indium(II) telluride (Fm-3m), +1% (001) biaxial strain, out-of-plane dimension fixed | revPBE | average DOS within approximately ±0.2 eV of the Fermi level 0.445 states/eV per atom
Sr2RuSnO6 (I4/m), +0.75% strain applied along the [110] axis | DFT-PBE (remark: not the ground state) | average DOS within approximately ±0.2 eV of the Fermi level 0.401 states/eV per atom | spin polarization near the Fermi level -99.59 % | maximum site-projected spin moment 1.415 μ_B | total energy per atom referenced to zero strain 0.259 meV atom⁻¹ | σ (uniaxial, tension positive) 1.383 GPa
In5Sb3As2 (I-4m2) | PET-OMat-S (machine-learned potential) | ΔH_f -0.1 eV per atom
Pb4SSeTe2 (Pm) | rev-vdW-DF2 | ΔH_f -0.5 eV per atom
InGaTe2 (I4/mcm) | DFT-PBEsol | lattice parameter a 8.235 Å | lattice parameter c 6.696 Å | mass per unit volume 6.432 g/cm3 | average distance from each atom to its closest neighbor 2.832 Å
Al4PAs3 (Amm2), +0.75% biaxial strain in the (001) plane | PET-OMat-S+D3(BJ) (machine-learned potential) | average volume per atom 22 Å3/atom
iron disilicide (Fmmm), same cell size and shape as FeGe2 | RPBE | average DOS within approximately ±0.4 eV of the Fermi level 0.406 states/eV per atom | maximum site-projected spin moment 1.323 μ_B
Na3OCl (Pm-3m), +2% (001) biaxial strain, out-of-plane dimension fixed | DFT-PBE | total energy per atom referenced to zero strain 3.621 meV atom⁻¹ | average in-plane stress (tensile positive) 1.450 GPa